At the DFT-LDA level, Se2SnTe2Ti (P2/m, No. 10) shows a min. optical phonon freq. at Γ (imag. as negative) of 47.38 1/cm.

At the PET-OMAD-S (machine-learned potential) level, In4PS4Sb3 (Cm, No. 8) shows a bulk elastic modulus of 29 GPa.

According to MACE-MPA-0 (machine-learned potential), Cd2Sn2SiO8 (C2/m) has an E_f of -1.70 eV/atom.

According to DFT (PBEsol), rubidium germanium chloride (RbGeCl3) (Pmn21, No. 31) has an orientationally averaged effective hole mass (harmonic average) of 1.644 mₑ and an energy relative to the R-3 phase of 20.62 meV/atom.

At the DFT (PBEsol) level, C5HfTi3W (R3m, No. 160) (at 6 GPa) shows an average volume per atom of 10.2 Å^3/atom.

At the MACE-MPA-0 (machine-learned potential) level, LiPt8 (I4/mmm, No. 139) shows an average volume per atom of 15.2 Å^3/atom.

According to HISS, Zr4IrRhCo2 (Amm2) has an average DOS within approximately ±0.2 eV of the Fermi level of 0.302 states/eV per atom.

According to MACE-MPA-0 (machine-learned potential), AlMo4Sn (I422, No. 97) (remark: without LO-TO splitting) has a highest-frequency Γ mode without LO–TO splitting of 337 1/cm.

According to HSE06 hybrid DFT, Ba3CaO10Ti4 (I4/mmm, No. 139) (on the lattice of Ba3EuTi4O10) has a theoretical VBM–CBM gap of 0.00 eV.

At the r2SCAN meta-GGA level, CdMnSe2 (Cm, No. 8) (+1.6% biaxial strain in the (001) plane) shows an average volume per atom of 27.5 Å^3/atom.

Experimentally, GeS2 (amorphous) has an optical gap of 3.07 eV (298 K, Tauc gap). According to HLE17, GeS2 (P42/nmc) has a theoretical VBM–CBM gap of 1.31 eV.

According to HSE06 hybrid DFT, Ag2As2S7 (C2/m, No. 12) has an average DOS within approximately ±0.4 eV of the Fermi level of 0.336 states/eV per atom.

According to DFT (PBEsol), Ba4CaO5 (I4/m) (remark: without LO-TO splitting) has a highest-frequency Γ mode without LO–TO splitting of 326 1/cm.

At the SevenNet-0 (machine-learned potential) level, Ba5Cd5Zn (Amm2, No. 38) (-1% biaxial strain in the (001) plane) shows a strain energy per atom of 0.342 meV/atom and a half-trace of the in-plane stress tensor (compression negative) of -0.163 GPa.

According to HSE06 hybrid DFT, Al7PSb6 (I-4m2) (+1% uniaxial strain along [100]) has a lattice parameter c of 42.25 angstrom, a density ρ of 4.018 g/cm3, an average nearest-neighbor distance of 2.618 angstrom, a minimum first-shell distance around P of 2.474 angstrom, a first-shell P bond distance (max.) of 2.486 angstrom and an average lateral strain of -0.252 %.

According to HSE06 hybrid DFT, AlAs2In2P (P3m1, No. 156) has a conduction-band effective mass of 0.08 mₑ.